r2SCAN+rVV10 run on F adsorbed on clean W(100), coverage 10.0 nm⁻², 0.80 nm² surface cell (remark: from a provisional projection; r2SCAN+rVV10's magnetism here may be an artefact) finished: mean F-W ICOHP (added F bonded to 1 W) = -6.57 eV, mean F-W bond order ICOBI (added F bonded to 1 W) = 0.75